formula; case; functional; remark; result
the reaction CH3C(O)2CHC(CH3)O* → CH3C(O)2CHC(CH2)O* + H* on Ir(100); -; rev-vdW-DF2; this method missed its lab check; activation energy from the adsorbed reactant 0.39 eV
reaction MoO2(acac)2* → MoO(acac)2* + O* on Mo(110) precovered with 1.7 acac per nm²; 1.75 nm² cell, acac: acetylacetonate; rev-vdW-DF2; "this method missed its lab check on clean surfaces' barriers; the saddle has no imaginary mode on a rigid slab; the layer rearranges into a higher form than its reference, and a lower one may exist; the search may have missed a lower arrangement of the layer"; "activation energy from the adsorbed reactant 0.82 eV; transition-state energy referenced to the vapor-phase reactant -4.62 eV; transition-state destabilisation relative to the clean surface, both energies referenced to the gas (positive = less stable) 1.19 eV"
the reaction C2H2* → CHC* + H* on Rh(100); -; rev-vdW-DF2; this method missed its lab check; "activation energy from the adsorbed reactant 0.79 eV; transition-state energy referenced to the vapor-phase reactant -2.55 eV"
Al(CH3)3* dissociation into Al(CH3)2* and CH3* on Cl-precovered Ru(0001) (5.9 Cl/nm²); 1.02 nm² cell; RPBE//rev-vdW-DF2; the reactant is unbound in this method, so this means little; activation energy from the adsorbed reactant 0.08 eV